crystal & system & functional & remark & result \\
\hline
2×1-reconstructed Si(001), otherwise H-terminated & reaction Si3H8(g) → Si2H5* + SiH3* (dissociative adsorption) at the two atoms of one dimer (bare Ge and bare Ge), 2.36 nm² slab cell & transition-state theory on rev-vdW-DF2//r²SCAN+rVV10 & r2SCAN+rVV10 missed its lab check on barriers & common logarithm of the barrier-crossing frequency per free site, in s⁻¹, from the gas at 1 Torr and 400 °C 0.5; common logarithm of the barrier-crossing frequency per free site, in s⁻¹, from the gas at 1 Torr and 600 °C 0.5; common logarithm of the barrier-crossing frequency per free site, in s⁻¹, from the gas at 1 Torr and 800 °C 0.5; common logarithm of the barrier-crossing frequency per free site, in s⁻¹, from the gas at 1 Torr and 1000 °C 0.6; log10 of the rate constant in s⁻¹ from the adsorbed state at 400 °C 8.1; log10 of the rate constant in s⁻¹ from the adsorbed state at 600 °C 8.9 \\
PH$_3$(ads) on clean Cu(111) & non-dissociative adsorption, θ = 1.14 nm⁻² & vdW-DF2 & - & shortest P_ads–Cu_surf bond distance 2.37 angstrom \\
α-cristobalite SiO2(101) with 4.9 NH2 per nm² & inhibitor layer of butanethiol (bound by BuSH + NH2* → C4H9S* + NH3), 1.63 nm² cell & rev-vdW-DF2//r²SCAN+rVV10 & r2SCAN+rVV10 missed its lab check on layers' densities and losses; the slab has a lower form; this layer may not form & reaction energy per molecule for raising the grafting density from 3.7 to 4.3 nm⁻² -0.20 eV; reaction energy per molecule for raising the grafting density from 4.3 to 4.9 nm⁻² -0.27 eV \\
amorphous HfO$_2$ surface bearing 6.7 OH per square nanometre & etch step *Hf + *OH + HF(g) → *Hf-F + H2O(g) (HF turning OH into H2O), lateral cell area of 1.19 nm² & RPBE//r²SCAN+rVV10 & not checked against measurements; a better way to the gas may need less; one patch of a glass that a learned potential made; other bonds change too & desorption energy of the gaseous reaction product 0.32 eV \\
amorphous InGaZnO4 (cooled at 270 K/ps) & Ga atom (bonded to 4 O; 3.93 Å from the defect) at an O vacancy holding one H (charge -1; as H on metal; the missing O was bonded to 2 In and 2 Zn; nearest metals Zn at 1.7 Å, Zn at 1.9 Å, In at 2.7 Å, In at 2.7 Å and Ga at 3.2 Å) & HSE06 on r²SCAN geometries & such values missed their lab check; a learned potential made the glass; metals trap two of the electrons, and in HSE06 such forms are almost never as stable as charge +1; includes a lasting rearrangement of the glass & C_Q(⁷¹Ga) -24.6 MHz \\
aqueous equilibrium [Sc(H2O)7]³⁺ + F⁻ ⇌ [ScF(H2O)5]²⁺ + 2 H2O & - & PBE0-D3(BJ)/SMD//B3LYP-D4 with no outer waters & the same calculation in ωB97M-V/SMD missed its lab check; the method's mean absolute error on like measurements is 8.8 log units & log10 of the stability constant at 25 °C 26.5 \\
adlayer of MoCp on Si-terminated Mo3Si(110) & simulation cell of 2.03 nm² in the surface plane & r²SCAN+rVV10//rev-vdW-DF2 & not checked against measurements & ΔE$_f$ per adsorbate at 0.5 nm^-2 vs. Mo(s), CH$_4$(g), H$_2$(g), mean 4.89 eV; ΔE$_f$ per adsorbate at 1.0 nm^-2 vs. Mo(s), CH$_4$(g), H$_2$(g), mean 4.92 eV; ΔE$_f$ per adsorbate at 1.5 nm^-2 vs. Mo(s), CH$_4$(g), H$_2$(g), mean 4.97 eV; ΔE$_f$ per adsorbate at 2.0 nm^-2 vs. Mo(s), CH$_4$(g), H$_2$(g), mean 4.96 eV; ΔE$_f$ per adsorbate at 3.0 nm^-2 vs. Mo(s), CH$_4$(g), H$_2$(g), mean 5.28 eV; ΔE$_f$ per adsorbate at 3.4 nm^-2 vs. Mo(s), CH$_4$(g), H$_2$(g), mean 5.44 eV \\
the gas-phase dissociation SiH3I → SiH3 + I & - & B2GP-PLYP-D3(BJ)//ωB97X-D3(BJ) & not checked against measurements & energy required to break the bond at T = 0 K 3.10 eV \\